Computed values

BeTe2Zn (I-42d, #122) was studied in WC, where its calculated lowest direct band-gap energy E_dir equals 2.171 eV.